DFT results

slab model of the orthorhombic Pca21 Hf<sub>0.5</sub>Zr<sub>0.5</sub>O<sub>2</sub> (001) surface (free-standing, 6 cation layers), polar axis c, Hf and Zr in alternate planes, 1×2 cell, with 2 × (OH⁻ added on the positive face and H⁺ added on the negative face), doped with 2 Sm for Hf and 1 O vacancy per 53 Å² cell, dopants in the outermost cation layer at the polarization's positive face | r2SCAN on r2SCAN+rVV10 geometries (remark: not checked against measurements; includes a lasting rearrangement of the host) | ΔE<sub>sol</sub> for host + bixbyite Sm<sub>2</sub>O<sub>3</sub> → Sm-doped host + monoclinic HfO<sub>2</sub> -0.497 eV per Sm